First-principles data

Calculations on MoO2Cl2 adsorbed on a full inhibitor layer of butyl(dimethylamino)dimethylsilane (bound by SiMe2(nBu)(NMe2) + H* → SiC6H15* + C2H7N; 2.1 per nm²), less one molecule per cell, on amorphous SiO₂ with 4.1×10¹⁴ OH/cm² (1.45 nm² cell) with r²SCAN+rVV10 (remark: one patch of a glass that a learned potential made; the slab has a lower form) yield a minimum O(molecule)–H(surface) distance of 1.89 Å, a z(Mo, precursor) − z(top heavy atom, undisturbed layer) of -2.8 Å and a net Bader charge of the adsorbed molecule of -0.02 e.